Simulation summary

According to r2SCAN+rVV10, an F atom (bonded to 3 Hf of the surface) of reacted ClF3 (split into ClF (on O) and 2 × F (on Hf)) on bare monoclinic HfO2(-111) (coverage 0.76 per nm²) (remark: other products may be lower) has a shortest F(adsorbate)–Hf(surface) bond length of 2.14 Å, a d_max(F–Hf_surf) of 2.43 Å and a height h above the top non-H atom of the adsorbate-free slab of -0.7 Å.